Calculated properties

Formula & Space group & System & Method & Remark & Result \\
\hline
HfTi2VSi4 & Pmmm & - & MS2 & - & density of electronic states g(E) within roughly 0.4 eV on either side of the Fermi level 0.540 states/eV per atom \\
MnP-type molybdenum monoarsenide & - & (100) slab, 6.1 Å thick film & PBE & - & work function 4.74 eV \\
La2MnGa6 & - & (111) film, about 10 Å thick (on the ordered crystal's own axes) & PBEsol & - & magnetic moment 0.22 μB per atom \\
PbSn3O4 & P4mm & 2D form, 2L & PBE+D3(BJ) & doubtful & E_vac − E_CBM 2.57 eV \\
Cs3KBr4 & Im-3m & - & r2SCAN & - & CBM effective mass 0.39 mₑ \\
Hf2S (dihafnium sulfide) & P63/mmc & (10-10) slab, 5.9 Å thick film & PET-OMAD-S (machine-learned potential) & - & γ_surf 1.99 J/m² \\
SnSi4C3Ge2 & Cm & Ge_Si⁰ (site 2 of 4), 30-site supercell, all Δμ = 0 relative to the elemental phases & r2SCAN+D3(BJ) & doubtful: it includes the strain energy of another functional's geometry & ΔEf 0.31 eV \\
ScNb2VB4 & Amm2 & (010) slab, 8.3 Å thick film & RPBE & - & density of electronic states g(E) within roughly 0.2 eV on either side of the Fermi level 0.692 states/eV per atom \\
Mg3S2Te & P3m1 & Sb substituting for Mg (next to 1 S and 3 Te), 1 in 12 & PBE & - & substitution energy 3.29 eV \\
Bi2Te3 & R-3m & sheet, 3 layers & PBE+D3(BJ) & - & direction-averaged hole mass mh (harmonic mean) 0.314 mₑ \\
Bi2Sb2SeS3Te2 & - & v_S⁰ (site 1 of 3) in a sheet, 20-atom supercell & HSE06@PBE & doubtful & E_vac − E_CBM 4.41 eV \\
Ge3Si12P & P1 & close pair & r2SCAN & doubtful & defect pairing energy (negative when pairing is favourable) 0.489 eV \\
Ge2SSe & Pmc21 & 2D form, 1-layer-thick film & rev-vdW-DF2 & - & E_vac − E_CBM 3.50 eV \\
Ge3SnSi2N8 & Pm & - & MACE-MPA-0 (machine-learned potential) & - & formation energy -0.35 eV atom⁻¹ \\
CdZnPF & P-6m2 & (11-20) slab, 8.1 Å thick film & revPBE & doubtful: it includes the strain energy of another functional's geometry & γ_surf 0.11 J/m² \\
Zn2SSe & P63mc & - & Stillinger-Weber (force field) & - & cell volume per atom 21.4 A^3/atom \\